Simulation summary

| Compound | System | Method | Remark | Result |
|---|---|---|---|---|
| oxygen vacancy in 10:1:1 amorphous In-Ga-Zn oxide (In:Ga:Zn cation ratio) | independent structural model 7 with 177 atoms | HISS + transition-state theory with r2SCAN prefactors | a learned potential made the glass; not checked against measurements; corrected for the glass's own relaxation | log10 of the defect's diffusivity in cm²/s (at 200 °C, Fermi level at the conduction band minimum, with trapping at charge 0) -15.7 |
| a-In-Ga-Sn-O (In:Ga:Sn = 4:1:1) containing an H_i defect | independent structural model 3 with 155 atoms | HSE06 + transition-state theory with r2SCAN prefactors | a learned potential made the glass; the activation energy is too high, to judge by measurements on In-Ga-Zn oxides; the highest saddle's energy is only estimated | log10 of the defect's diffusivity in cm²/s (charge +1, at 100 °C) -18.9; log10 of the defect's diffusivity in cm²/s (charge +1, at 200 °C) -15.2; log10 of the defect's diffusivity in cm²/s (charge +1, at 300 °C) -12.8; log10 of the defect's diffusivity in cm²/s (charge +1, at 400 °C) -11.1 |
| interstitial H in amorphous InGaZnO4 of low density (5.53 g/cm³) | 168-atom sample no. 4 | HISS + transition-state theory with r2SCAN prefactors | a learned potential made the glass; the activation energy is too high, to judge by measurements; corrected for the glass's own relaxation | log10 of the defect's diffusivity in cm²/s (at 100 °C, Fermi level at the conduction band minimum, with trapping at charge -1) -22.0; log10 of the defect's diffusivity in cm²/s (at 200 °C, Fermi level at the conduction band minimum, with trapping at charge -1) -17.4; log10 of the defect's diffusivity in cm²/s (at 300 °C, Fermi level at the conduction band minimum, with trapping at charge -1) -14.4; log10 of the defect's diffusivity in cm²/s (at 400 °C, Fermi level at the conduction band minimum, with trapping at charge -1) -12.3 |
| an O vacancy in amorphous In-Ga-Zn oxide (In:Ga:Zn = 2:3:1) | 174-atom sample no. 4 | HSE06 (relaxed in HSE06) + transition-state theory with r2SCAN prefactors | a learned potential made the glass; not checked against measurements; corrected for the glass's own relaxation | log10 of the defect's diffusivity in cm²/s (charge +2, at 100 °C) -17.2; log10 of the defect's diffusivity in cm²/s (charge +2, at 200 °C) -13.8; log10 of the defect's diffusivity in cm²/s (charge +2, at 300 °C) -11.6; log10 of the defect's diffusivity in cm²/s (charge +2, at 400 °C) -9.9 |